DFT results

Compound; Space group; Case; expt.; Theory; Remark; Result
C4H4N8; P21/c; at 4 GPa; -; HSE06+D3(BJ); doubtful; hole effective mass mh* harmonically averaged over directions 2.271 m₀
RbIF; #139; -; -; r2SCAN; -; "crystal density 4.208 g/cm^3; ⟨dNN⟩ 2.659 Å; a-axis length 4.175 Å; length of lattice vector c 20.96 Å; average Rb-site bond length (5 nearest neighbors) 2.916 Å"
TiIr; #221; at 8 GPa; -; LDA; -; "reflectance at 589 nm 46.23 %; refractive index at 589 nm 3.827; extinction coefficient k at 589 nm 2.273; refractive index at 193 nm 1.134; extinction coefficient k at 193 nm 2.583"
RbLiRhF6; P312; -; -; PBEsol+SOC; -; net magnetic moment μ 0.07 μB/atom
PbHfN2O8; #147; -; -; rMGGAC; doubtful; effective mass of electrons 4.13 m₀
Lu2CCl2; #166; at 2 GPa; -; r²SCAN+D4; -; hole effective mass mh* harmonically averaged over directions 0.952 m₀
A15 V3Pd; Pm-3n; +1.5% uniaxial strain along [111], other dimensions held; -; PET-OMAD-S (machine-learned potential); -; "strain energy 2.815 meV atom⁻¹; uniaxial tensile stress (negative in compression) 4.430 GPa"
Hf2Ti2Cr3N7; R3m; -; -; PBEsol; -; "a-axis length 3.057 Å; length of lattice vector c 49.35 Å; crystal density 8.812 g/cm^3; ⟨dNN⟩ 2.097 Å; min. Cr–1NN distance 2.051 Å; longest center-to-vertex distance in the Cr coordination polyhedron 2.105 Å"
FeIr2Zn; P4/mmm; +3% biaxial strain in the (001) plane, other dimensions held; -; PBEsol; -; net magnetic moment μ 0.00 μB/atom
CoGe2 (cobalt digermanide); #136; (001)-plane biaxial strain: +2%; -; HSE06; -; volume per atom 16.5 Å^3/atom
Ba2Mg4CoPt; #38; Amm2-ordered, unlike-pair fraction 44%; -; SOGGA11; doubtful: it includes the strain energy of another functional's geometry; ΔHf -0.25 eV atom⁻¹
Na2InFeO4; #10; -; -; r2SCAN; -; ΔHf -1.81 eV atom⁻¹
MnNi3Ga2; P-3m1; spins parallel; -; LDA; -; net magnetic moment μ 0.61 μB/atom
Na2ZrTeO6; #148; -; -; MACE-MPA-0 (machine-learned potential); -; "elastic stiffness coefficient c44 45.58 GPa; Poisson's ratio (Hill) 0.283; longitudinal wave velocity of the polycrystalline aggregate 6.386 km s⁻¹; polycrystalline transverse sound velocity 3.516 km s⁻¹; θD from elastic constants 502.3 K"
Mg2Ti2Ir2InAl; P-4m2; +1% biaxial strain in the (001) plane; -; WC; -; theoretical smallest direct gap 1.007 eV
alpha-cristobalite silicon dioxide; -; sheared by +4.5% between the [001] and [100] axes; SiO2 (amorphous): electron mass = 0.5 m_e (film, tunnelling effective mass, thermally grown thin oxide, Fowler-Nordheim tunnelling); HSE06; -; effective mass of electrons 0.55 m₀